Computed values

Compound	Space group	System	Method	Remark	-d ln D/d(1/k_BT) at 300 °C, D being the net-transport (not tracer) diffusivity of Ti along a [eV]	log10 of the mass-transport (non-tracer) diffusion coefficient of Ti along the a axis in cm²/s at 100 °C	log10 of the mass-transport (non-tracer) diffusion coefficient of Ti along the a axis in cm²/s at 300 °C	log10 of the mass-transport (non-tracer) diffusion coefficient of Ti along the a axis in cm²/s at 400 °C
TiSi	Pnma, orthorhombic	0.2 at.% excess Si	RPBE + transition-state theory with r2SCAN vibrations	the same calculation in r2SCAN missed its lab check on diffusion in compounds; leaves out a mechanism that could be faster; a lower path may exist	3.39	-49.4	-33.5	-29.0